Cu4GeO4 (space group I4_1/a) | r²SCAN | formation energy: -0.82 eV/atom
BiGaO2(CO3) (space group C2/m) | r2SCAN+rVV10 | computed band gap: 4.00 eV